DFT results

With HSE06 hybrid DFT, we obtain for the Zr–N complex (Zr_{Hf}–N_{O}) in ferroelectric orthorhombic HfO2 (charge 0, spin 1/2, on the O site with 3 Hf at a mean 2.10 Å, about C1 symmetry, nucleus: Hf with 1 N at 2.10 Å and 6 O at 2.11 to 2.24 Å, 2.1 Å from the atom with the most spin) (remark: the electron may be partly the host's own; the isotropic part lacks core polarization) a principal ¹⁷⁷Hf hyperfine value (smallest in size) of -24.2 MHz, a principal ¹⁷⁷Hf hyperfine value (middle in size) of -25.9 MHz and a principal ¹⁷⁷Hf hyperfine value (largest in size) of -26.7 MHz.